Calculated properties

At the PET-OMAD-S+D3(BJ) (machine-learned potential) level, Ga₂KNaTe₄ [#97] shows a K_0 of 28 GPa.

According to LDA, a neutral Si-on-Ni antisite (site 2 of 4) in Ni₅Pt₃Si₈ [#8] (32-atom cell) has an average DOS within approximately ±0.4 eV of the Fermi level of 0.304 states/eV per atom.

At the r²SCAN level, a neutral vacancy on the Zr sublattice in γ-zirconium monohydride (32-atom cell) shows an average DOS within approximately ±0.4 eV of the Fermi level of 0.512 states/eV per atom.

According to r²SCAN, the (110) facet of AsIn₂P [#122] (8.6 Å film) has a CBM depth below vacuum of 3.92 eV.

At the optB86b-vdW level, the (11-20) surface of Cd2SSe [P3m1] (8.4 Å film) (remark: doubtful: it includes the strain energy of another functional's geometry) shows a surface energy of 0.43 J/m^2.

At the r2SCAN+rVV10 level, the (112̄0) facet of NiAs-type lanthanum monoiodide (8.0 Å film) shows a surface energy of 0.77 J/m^2.

At the rev-vdW-DF2 level, the (112̄0) facet of AuCoLi₂Mg₄ [#166] (11.3 Å film) shows a WF of 3.99 eV.

According to revPBE, the (101̄0) facet of Cd₂MgSe₃ [#186] (11.3 Å film) has a calculated band-gap energy of 1.54 eV.

According to HSE06@PBE, the (110) facet of zinc-blende GeSi [#216] (13.8 Å film, hydrogen-capped) has a calculated lowest direct bandgap of 1.497 eV.

According to PBE, a neutral Al-on-P antisite (site 5 of 6) in Al₅GaP₆ [#156] (36-atom cell) (remark: doubtful) has a total spin moment per cell of 0.250 μB and a highest spin moment of any atom of 0.025 μB.

At the PBEsol level, N at the O position (site 1 of 7) in Mg₃O₇Zn₄ [#8] (7.14% N) shows an a-axis length of 14.04 Å, a b of 3.224 Å, a lattice parameter c of 7.940 Å, an average of the 4 shortest interatomic distances from the doping site of 1.979 Å and a relative change in volume per atom of 0.489 %.

According to r²SCAN, AgCo₂Cu₄ [#12] has a magnetization M of 0.54 μB/atom.

According to PET-MAD-S 1.6 (machine-learned potential), Al₅As₃InP₂Sb [#8] has a K_0 of 65 GPa.

According to PBEsol, the (010) facet of AlAsNi₂ [#26] (11.1 Å film) has an average DOS within approximately ±0.2 eV of the Fermi level of 0.512 states/eV per atom.

According to vdW-DF-C09, a neutral vacancy on the O sublattice (next to 2 Al, 1 Cu and 1 In) in AlCu₃In₂O₆ [#12] (36-atom cell, from the pure elements) (remark: doubtful: it includes the strain energy of another functional's geometry) has an energy of formation of 4.26 eV.

According to rev-vdW-DF2, a sheet of Sn2CuO3 [P4/nmm] (2 layers) has a WF of 4.43 eV.

At the HSE06@PBE level, GaAlN2 [Pmn21] shows a calculated band-gap energy of 4.27 eV.

At the GFN1-xTB (tight binding) level, Al₃As₅Ga₃Sb [#156] shows a shear modulus (VRH average) of 23.98 GPa, a modulus of elasticity (Hill average) of 63.63 GPa, a C11 of 94.04 GPa, a C12 of 51.60 GPa, a C13 of 33.73 GPa and a C33 of 126.1 GPa.

At the PBEsol level, Bi at the Te position (site 6 of 6) in Cd₃MgTe₆Zn₂ [#156] (1 in 18) shows an a-axis length of 4.458 Å, a lattice parameter c of 22.35 Å, an average of the 4 shortest interatomic distances from the doping site of 2.811 Å and a relative change in volume per atom of 0.279 %.

According to PBEsol, Ga₆N₅P [#8] has a conduction-band effective mass of 0.13 m₀.

According to MACE-MPA-0 (machine-learned potential), GdCo4Ni [Cmmm] has a shear modulus (VRH average) of 61.04 GPa, a modulus of elasticity (Hill average) of 161.8 GPa, a Γ-point frequency of the computational cell's topmost phonon branch of 276.6 cm^-1, an excess enthalpy over a mechanical mixture of P6/mmm GdNi₅ and P6/mmm GdCo₅ of 13.92 meV atom⁻¹, a ν (Hill average) of 0.326 and a longitudinal sound velocity v_l (polycrystalline) of 5.128 km s⁻¹.

At the SevenNet-l3i5 (machine-learned potential) level, BiNaSSe [#109] shows a Γ-point frequency of the computational cell's topmost phonon branch of 189.0 cm^-1.

At the PBEsol level, the (010) facet of MoNi₂Pt₂Ti [#8] (4.1 Å film) shows a WF of 4.63 eV.

According to r²SCAN, the (111) surface of Cr [Im-3m] (6.5 Å film) has a surface energy of 3.84 J/m^2. As measured, Cr (bcc, Im-3m) has a mean surface energy of 2.2 J/m².